DFT results

Formula, Space group, Functional, Result
Zn2InGa2, I4/mmm, r2SCAN, states at the Fermi level per eV per atom of its element (Zn 3d) 0.010; states at the Fermi level per eV per atom of its element (In 5s) 0.15; states at the Fermi level per eV per atom of its element (In 5p) 0.25; states at the Fermi level per eV per atom of its element (Ga 4s) 0.10; states at the Fermi level per eV per atom of its element (Ga 4p) 0.28
LuAgSn, P63mc, r2SCAN, states at the Fermi level per eV per atom of its element (Lu 5d) 0.23; states at the Fermi level per eV per atom of its element (Lu 4f) 0.00; states at the Fermi level per eV per atom of its element (Ag 4d) 0.027; states at the Fermi level per eV per atom of its element (Sn 5s) 0.004; states at the Fermi level per eV per atom of its element (Sn 5p) 0.083